Simulation summary

According to r²SCAN, a neutral missing titanium atom (site 2 of 5) in orthorhombic ordered Hf0.5Ti3.5CN [No. 25] (36-atom cell, μi = μi(pure element)) has a formation energy E_f of 4.05 eV.
At the PET-OMat-S (machine-learned potential) level, a neutral V-on-Mn antisite in V5MnSi2 [P-4m2] (32-atom cell, from the pure elements) shows a formation energy E_f of 0.23 eV.